{"formula": "a-HfO2 with an OH site density of 6.7 sites/nm²", "case": "reaction Hf(NEtMe)4 → HfC12H32N4(H)* (in which the surface's O-H bond parts, with what it took from the surface in brackets; Hf(NEtMe)4 = tetrakis(ethylmethylamido)hafnium) at a full inhibitor layer of trimethoxy(propyl)silane (bound by Si(nPr)(OMe)3 + H* → SiC5H13O2* + CH4O; 2.5 per nm²), 1.19 nm² slab cell, gas phase at 10 Pa", "xc": "transition-state theory on optB88-vdW//r2SCAN+rVV10", "remark": "not checked against measurements; an unconfirmed saddle; one patch of a glass that a learned potential made; other bonds change too; the product can fall back, so it assumes a further step that takes 1 s; with estimated vibrations", "log10 of the net rate per site in s⁻¹, ignoring competing reactions (250 °C)": -18.3, "log10 of the net rate per site in s⁻¹, ignoring competing reactions (350 °C)": -18.3}